At the rev-vdW-DF2 level, the Ta_n cluster (n = 2) on silylated α-cristobalite SiO2(101) (OSiMe3 coverage 2.4 nm⁻², OH coverage 2.4 nm⁻²) (unreacted with the surface) (remark: the same calculation in r2SCAN+rVV10 missed its lab check; may include a change of the surface itself; an atom lies within the surface; rests on an intact structure that is metastable against reacting with the surface; the flat form isn't level) shows an energy of the heaped or upright form less the flat-lying form of 0.58 eV. According to HSE06+D3(BJ)//r2SCAN+rVV10, a 2-atom Pt cluster on monolayer MoSe2 (unreacted with the surface) (remark: the same calculation in r2SCAN+rVV10 missed its lab check; the flat form isn't level) has an energy of the heaped or upright form less the flat-lying form of 0.78 eV. According to r2SCAN+rVV10, a 3-atom Zn cluster on Si(100)-(2×1), with one H on each dimer atom (unreacted with the surface) (remark: this method missed its lab check) has an energy of the heaped or upright form less the flat-lying form of -0.08 eV. At the HSE06+D3(BJ)//r2SCAN+rVV10 level, Fe4/MoS2 monolayer, freestanding, with 1 in 16 top S atoms vacant (unreacted with the surface) (remark: the same calculation in r2SCAN+rVV10 missed its lab check; rests on an intact structure that is metastable against reacting with the surface; the flat form isn't level) shows an energy of the heaped or upright form less the flat-lying form of -0.22 eV.